DFT results

Compound & Case & Method & Remark & Result \\
\hline
Zr-doped wurtzite AlN with Zr on 6.25% of cation sites and charge-compensating vacancies on 2.08% of cation sites & (0001) film at 0% biaxial strain, one quasi-random Al44Zr3N48 cell, single domain & GGA-PBEsol & the same calculation in r2SCAN+rVV10 missed its lab check & piezoelectric constant d33,f of a clamped film (along its normal) 7.58 pm/V \\
wurtzite Al$_{0.67}$Sc$_{0.33}$N containing 8.33 at.% boron relative to total cations & (0001) film at 0% biaxial strain, one quasi-random Al28Sc16B4N48 cell, single domain & r2SCAN+rVV10 & this method missed its lab check & piezoelectric constant d33,f of a clamped film (along its normal) 10.96 pm/V \\
wurtzite GaN with Sc on 16.7% of the cation sites & (0001) film at -2% biaxial strain, one quasi-random Ga40Sc8N48 cell, single domain & r2SCAN+rVV10 & this method missed its lab check & piezoelectric constant d33,f of a clamped film (along its normal) 2.16 pm/V \\
wurtzite GaN containing 33.3 at.% indium relative to total cations & (0001) film at -1% biaxial strain, one quasi-random Ga32In16N48 cell, single domain & LDA & the same calculation in r2SCAN+rVV10 missed its lab check & piezoelectric constant d33,f of a clamped film (along its normal) 2.41 pm/V \\
wurtzite AlN with Ca on 8.33% of the cation sites and Zr on 8.33% of the cation sites & (0001) film at +1% biaxial strain, one quasi-random Al40Ca4Zr4N48 cell, single domain & GGA-PBEsol & the same calculation in r2SCAN+rVV10 missed its lab check & piezoelectric constant d33,f of a clamped film (along its normal) 8.78 pm/V \\
noncentrosymmetric orthorhombic Pca2₁ polymorph of HfO$_{2}$ & (101) film at -1% biaxial strain, single domain, axis 1 the long one and 3 along the polarization as counted from fluorite & LDA & not checked against measurements & piezoelectric constant d33,f of a clamped film (along its normal) -3.47 pm/V \\
polar orthorhombic Hf$_{0.5}$Zr$_{0.5}$O$_{2}$ (space group 29) with cation-site Gd at 6.25% and compensating O vacancies on 1.56% of the O sublattice & (001) film at -2% biaxial strain, one quasi-random Hf15Zr15Gd2O63 cell, single domain, axis 1 the long one and 3 along the polarization as counted from fluorite & r²SCAN & not checked against measurements & piezoelectric constant d33,f of a clamped film (along its normal) -2.03 pm/V \\
noncentrosymmetric orthorhombic Pca2₁ polymorph of Hf$_{0.5}$Zr$_{0.5}$O$_{2}$ & (001) film at -1% biaxial strain, one quasi-random Hf16Zr16O64 cell, single domain, axis 1 the long one and 3 along the polarization as counted from fluorite & r2SCAN+rVV10 & not checked against measurements & piezoelectric constant d33,f of a clamped film (along its normal) -2.98 pm/V \\
polar orthorhombic (Pca21) Hf0.5Zr0.5O2 with Al on 12.5% of the cation sites, Ti on 6.25% of the cation sites and compensating vacancies on 3.12% of the O sites & stress-free, one quasi-random Hf13Zr13Al4Ti2O62 cell, single domain, axis 1 the long one and 3 along the polarization as counted from fluorite & r²SCAN & not checked against measurements; the polar phase is strongly distorted; a more distorted form of the stress-free polar phase is lower & piezoelectric constant d33,f of a clamped film (along c) -8.11 pm/V \\
wurtzite Al$_{0.67}$Sc$_{0.33}$N containing 16.7 at.% yttrium relative to total cations & (0001) film at +2% biaxial strain, one quasi-random Al24Sc16Y8N48 cell, single domain & r2SCAN+rVV10 & this method missed its lab check & piezoelectric constant d33,f of a clamped film (along its normal) 24.19 pm/V \\
polar orthorhombic ZrO$_{2}$ (space group 29) with cation-site Mg at 3.12% and compensating O vacancies on 1.56% of the O sublattice & (111) film at +3% biaxial strain, one quasi-random Zr31MgO63 cell, single domain, axis 1 the long one and 3 along the polarization as counted from fluorite & LDA & not checked against measurements; the polar phase is strongly distorted & piezoelectric constant d33,f of a clamped film (along its normal) 7.52 pm/V \\
wurtzite ZnO & (0001) film at 0% biaxial strain, single domain & LDA & not checked against measurements; may be wrong, to judge by measurements & piezoelectric constant d33,f of a clamped film (along its normal) 5.52 pm/V \\
polar orthorhombic (Pca21) Hf0.5Zr0.5O2 with Sc on 12.5% of the cation sites and compensating vacancies on 3.12% of the O sites & (001) film at 0% biaxial strain, one quasi-random Hf14Zr14Sc4O62 cell, single domain, axis 1 the long one and 3 along the polarization as counted from fluorite & r2SCAN+rVV10 & not checked against measurements; functionals disagree widely & piezoelectric constant d33,f of a clamped film (along its normal) -1.02 pm/V \\
polar orthorhombic (Pca21) Hf0.5Zr0.5O2 with Ti on 6.25% of the cation sites & (111) film at -1% biaxial strain, one quasi-random Hf15Zr15Ti2O64 cell, single domain, axis 1 the long one and 3 along the polarization as counted from fluorite & LDA & not checked against measurements & piezoelectric constant d33,f of a clamped film (along its normal) -1.71 pm/V \\
polar orthorhombic (Pca21) HfO2 with N on 3.12% of the anion sites and compensating vacancies on 1.56% of the O sites & (111) film at +2% biaxial strain, Hf32O61N2 cell, single domain, axis 1 the long one and 3 along the polarization as counted from fluorite & r²SCAN & not checked against measurements & piezoelectric constant d33,f of a clamped film (along its normal) -0.80 pm/V \\
wz-GaN:Mg,Ti with 16.7% Mg and 16.7% Ti as percentages of all cation sites & (0001) film at 0% biaxial strain, one quasi-random Ga32Mg8Ti8N48 cell, single domain & LDA & the same calculation in r2SCAN+rVV10 missed its lab check & piezoelectric constant d33,f of a clamped film (along its normal) 4.24 pm/V \\
polar orthorhombic ZrO$_{2}$ (space group 29) with cation-site Sc at 6.25% and compensating O vacancies on 1.56% of the O sublattice & (111) film at -3% biaxial strain, one quasi-random Zr30Sc2O63 cell, single domain, axis 1 the long one and 3 along the polarization as counted from fluorite & LDA & not checked against measurements & piezoelectric constant d33,f of a clamped film (along its normal) -4.15 pm/V \\
polar orthorhombic HfO$_{2}$ (space group 29) with cation-site Sr at 3.12% and compensating O vacancies on 1.56% of the O sublattice & (001) film at +2% biaxial strain, one quasi-random Hf31SrO63 cell, single domain, axis 1 the long one and 3 along the polarization as counted from fluorite & r2SCAN+rVV10 & not checked against measurements & piezoelectric constant d33,f of a clamped film (along its normal) -5.92 pm/V \\
wz-AlN:Mg,Ti with 8.33% Mg and 8.33% Ti as percentages of all cation sites & (0001) film at +3% biaxial strain, one quasi-random Al40Mg4Ti4N48 cell, single domain & r²SCAN & the same calculation in r2SCAN+rVV10 missed its lab check & piezoelectric constant d33,f of a clamped film (along its normal) 11.74 pm/V \\
wurtzite AlN with Y on 8.33% of the cation sites & (0001) film at 0% biaxial strain, one quasi-random Al44Y4N48 cell, single domain & r2SCAN+rVV10 & this method missed its lab check & piezoelectric constant d33,f of a clamped film (along its normal) 5.20 pm/V \\
wurtzite Al$_{0.75}$Sc$_{0.25}$N containing 16.7 at.% yttrium relative to total cations & (0001) film at +2% biaxial strain, one quasi-random Al28Sc12Y8N48 cell, single domain & r²SCAN & the same calculation in r2SCAN+rVV10 missed its lab check & piezoelectric constant d33,f of a clamped film (along its normal) 17.67 pm/V \\
polar orthorhombic HfO$_{2}$ (space group 29) with cation-site Y at 12.5% and compensating O vacancies on 3.12% of the O sublattice & (111) film at +2% biaxial strain, one quasi-random Hf28Y4O62 cell, single domain, axis 1 the long one and 3 along the polarization as counted from fluorite & LDA & not checked against measurements; the polar phase is strongly distorted; functionals disagree widely & piezoelectric constant d33,f of a clamped film (along its normal) 3.82 pm/V \\
wz-Al$_{0.67}$Sc$_{0.33}$N:Zn,Hf with 8.33% Zn and 8.33% Hf as percentages of all cation sites & stress-free, one quasi-random Al24Sc16Hf4Zn4N48 cell, single domain & r²SCAN & the same calculation in r2SCAN+rVV10 missed its lab check; functionals disagree widely & piezoelectric constant d33,f of a clamped film (along c) 17.85 pm/V \\
wz-GaN:Mg,Zr with 8.33% Mg and 8.33% Zr as percentages of all cation sites & (0001) film at +2% biaxial strain, one quasi-random Ga40Mg4Zr4N48 cell, single domain & LDA & the same calculation in r2SCAN+rVV10 missed its lab check & piezoelectric constant d33,f of a clamped film (along its normal) 5.76 pm/V \\
polar orthorhombic ZrO$_{2}$ (space group 29) with cation-site Ba at 3.12% and compensating O vacancies on 1.56% of the O sublattice & (111) film at -3% biaxial strain, one quasi-random Zr31BaO63 cell, single domain, axis 1 the long one and 3 along the polarization as counted from fluorite & r2SCAN+rVV10 & not checked against measurements & piezoelectric constant d33,f of a clamped film (along its normal) -5.20 pm/V \\
wurtzite AlN with Gd on 8.33% of the cation sites & (0001) film at -2% biaxial strain, one quasi-random Al44Gd4N48 cell, single domain & r²SCAN & the same calculation in r2SCAN+rVV10 missed its lab check & piezoelectric constant d33,f of a clamped film (along its normal) 3.13 pm/V \\
polar orthorhombic (Pca21) ZrO2 with V on 12.5% of the cation sites and compensating vacancies on 3.12% of the cation sites & stress-free, one quasi-random Zr27V4O64 cell, single domain, axis 1 the long one and 3 along the polarization as counted from fluorite & r²SCAN & not checked against measurements & piezoelectric constant d33,f of a clamped film (along c) -4.30 pm/V \\
wurtzite ZnO containing 25 at.% calcium relative to total cations & (0001) film at +1% biaxial strain, one quasi-random Zn36Ca12O48 cell, single domain & r²SCAN & the same calculation in r2SCAN+rVV10 missed its lab check & piezoelectric constant d33,f of a clamped film (along its normal) 14.13 pm/V \\
wurtzite AlN containing 16.7 at.% indium relative to total cations & (0001) film at 0% biaxial strain, one quasi-random Al40In8N48 cell, single domain & r2SCAN+rVV10 & this method missed its lab check & piezoelectric constant d33,f of a clamped film (along its normal) 3.80 pm/V \\
wurtzite Al0.67Sc0.33N with La on 8.33% of the cation sites & (0001) film at -1% biaxial strain, one quasi-random Al28Sc16La4N48 cell, single domain & GGA-PBEsol & the same calculation in r2SCAN+rVV10 missed its lab check & piezoelectric constant d33,f of a clamped film (along its normal) 11.04 pm/V \\
polar Pca2₁ phase of HfO$_{2}$ with 6.25 cat.% La and 6.25 cat.% Ta & (001) film at 0% biaxial strain, one quasi-random Hf28La2Ta2O64 cell, single domain, axis 1 the long one and 3 along the polarization as counted from fluorite & LDA & not checked against measurements & piezoelectric constant d33,f of a clamped film (along its normal) -4.36 pm/V \\
wurtzite AlN containing 33.3 at.% scandium relative to total cations & (0001) film at -3% biaxial strain, one quasi-random Al32Sc16N48 cell, single domain & LDA & not checked against measurements & piezoelectric constant d33,f of a clamped film (along its normal) 6.07 pm/V \\